Relaxed structures from a DFT study of the reaction Mo(CH2CHCHCH2)3* → Mo(CH2CHCHCH2)2* + CH2CHCHCH2* on Mo(110) precovered with 11.4 O per nm²

They can include metastable forms and reference structures, such as a clean host or a free molecule. Learned potentials proposed many of the starting structures, and made any amorphous part.

A slab (Mo100O20), relaxed in rev-vdW-DF2 with the first 50 atoms held:
120
Lattice="13.6343 0 0 -4.5448 12.8545 0 0 0 27.5" pbc="T T F"
Mo 0 0 6
Mo 2.727 0 6
Mo 5.454 0 6
Mo 8.181 0 6
Mo 10.907 0 6
Mo -0.909 2.571 6
Mo 1.818 2.571 6
Mo 4.545 2.571 6
Mo 7.272 2.571 6
Mo 9.998 2.571 6
Mo -1.818 5.142 6
Mo 0.909 5.142 6
Mo 3.636 5.142 6
Mo 6.363 5.142 6
Mo 9.089 5.142 6
Mo -2.727 7.713 6
Mo 0 7.713 6
Mo 2.727 7.713 6
Mo 5.454 7.713 6
Mo 8.181 7.713 6
Mo -3.636 10.284 6
Mo -0.909 10.284 6
Mo 1.818 10.284 6
Mo 4.545 10.284 6
Mo 7.272 10.284 6
Mo 0.909 1.286 8.226
Mo 3.636 1.286 8.226
Mo 6.363 1.286 8.226
Mo 9.089 1.286 8.226
Mo 11.816 1.286 8.226
Mo 0 3.856 8.226
Mo 2.727 3.856 8.226
Mo 5.454 3.856 8.226
Mo 8.181 3.856 8.226
Mo 10.907 3.856 8.226
Mo -0.909 6.427 8.226
Mo 1.818 6.427 8.226
Mo 4.545 6.427 8.226
Mo 7.272 6.427 8.226
Mo 9.999 6.427 8.226
Mo -1.818 8.998 8.226
Mo 0.909 8.998 8.226
Mo 3.636 8.998 8.226
Mo 6.363 8.998 8.226
Mo 9.089 8.998 8.226
Mo -2.727 11.569 8.226
Mo 0 11.569 8.226
Mo 2.727 11.569 8.226
Mo 5.454 11.569 8.226
Mo 8.181 11.569 8.226
Mo 12.74 2.488 10.432
Mo 0.022 7.665 10.432
Mo 5.483 7.725 10.429
Mo 8.216 7.679 10.447
Mo 7.295 10.238 10.436
Mo 4.544 10.286 10.427
Mo 9.1 12.766 10.43
Mo 5.459 0.038 10.478
Mo 8.201 0.009 10.455
Mo 1.844 2.529 10.453
Mo 10.011 2.548 10.462
Mo 4.529 2.599 10.515
Mo 7.284 2.59 10.46
Mo -1.788 5.061 10.457
Mo 0.955 5.11 10.486
Mo 9.107 5.12 10.465
Mo 3.621 5.182 10.524
Mo 6.377 5.16 10.459
Mo -2.694 7.641 10.459
Mo 2.701 7.765 10.473
Mo -3.575 10.205 10.465
Mo -0.856 10.236 10.462
Mo 1.796 10.33 10.472
Mo -1.777 12.818 10.463
Mo 6.367 12.815 10.456
Mo 3.745 9.079 12.522
Mo 0.964 0.912 12.639
Mo 0.079 3.453 12.63
Mo -0.828 6.049 12.643
Mo 4.562 6.553 12.636
Mo -1.685 8.631 12.644
Mo 6.401 9.025 12.569
Mo -2.532 11.311 12.62
Mo 8.319 11.442 12.647
Mo 11.897 1.14 12.703
Mo 9.203 1.262 12.724
Mo 6.484 1.389 12.678
Mo 10.989 3.704 12.732
Mo 8.266 3.839 12.718
Mo 5.527 3.962 12.689
Mo 10.073 6.286 12.721
Mo 7.303 6.439 12.708
Mo 9.155 8.904 12.728
Mo 5.607 11.546 12.652
Mo 2.919 11.636 12.694
Mo 0.054 11.913 12.749
Mo 1.703 6.817 12.791
Mo 0.917 9.375 12.819
Mo 3.499 1.61 12.857
Mo 2.589 4.25 12.984
O 1.777 2.464 13.691
O 0.803 5.082 13.706
O 0.068 7.743 13.67
O -1.036 10.379 13.665
O 9.632 10.545 13.846
O 10.494 0.202 13.904
O 13.232 0.159 13.881
O 7.77 0.382 13.883
O 4.931 0.681 13.858
O 12.317 2.739 13.913
O 9.556 2.875 13.929
O 6.799 3.007 13.89
O 4.061 3.313 13.91
O 11.406 5.329 13.913
O 8.611 5.48 13.9
O 5.829 5.643 13.867
O 3.126 5.992 13.909
O 10.502 7.932 13.88
O 7.624 8.132 13.855
O 1.513 10.913 13.907
